| Formula | Symmetry | System | Functional | Remark | Result |
|---|---|---|---|---|---|
| InAlP2 (indium aluminum phosphide) | P-4m2 | point defect Hf(Al) | r²SCAN with HSE06 band edges + a polaron self-interaction correction | this method missed its lab check on levels | zero-phonon line for hole capture in charge state 0 1.66 eV; reorganisation energy λ for hole capture by a centre of charge 0 0.13 eV; FWHM at room temperature of the luminescence from hole capture by a centre of charge 0 0.19 eV |
| Mg3CdTe4 (magnesium cadmium telluride) | P-43m | point defect N(Te), atomically ordered alloy | r²SCAN+rVV10 with HSE06 band edges + a polaron self-interaction correction | this method missed its lab check on levels | no-phonon line energy for electron trapping by the defect in charge state 0 2.37 eV; Franck–Condon shift for electron capture at charge 0 0.44 eV; mean phonon energy of the q → q − 1 electron-capture transition with q = 0 20 meV; lower bound on the electron–phonon coupling strength (Huang–Rhys S) for electron capture at defect charge 0 21.9; classical barrier for nonradiative electron capture in the 0 charge state 2.11 eV; 300 K emission peak width (FWHM) for capture of a CBM electron by the 0 charge state 0.36 eV |